Computed values

With HISS+SOC, we obtain for the (11-20) face of BeSrSbH [P3m1, no. 156] (8.4 Å film) a valence band maximum below the vacuum level of 4.74 eV.
Calculations on BiRhSr [P21/m, no. 11] with r2SCAN yield a lattice parameter a of 5.733 Å, a b lattice parameter of 4.590 Å, a c-axis length of 7.124 Å, a D_calc of 7.339 g/cc, an average nearest-neighbor distance of 2.794 Å and a β angle of the conventional unit cell of 105.4 degrees.
With SCAN, we obtain for the (110) face of rutile TiO2 [P42/mnm, no. 136] (13.0 Å film) a theoretical band gap of 2.40 eV. In experiments on bulk TiO2 (rutile, P42/mnm), the band gap is 3.0 eV.
With BEEF-vdW, we obtain for Nb_Ta in a sheet of TaHfS3Se (1 in 6) (remark: doubtful: it includes the strain energy of another functional's geometry) a substitution energy of -0.18 eV.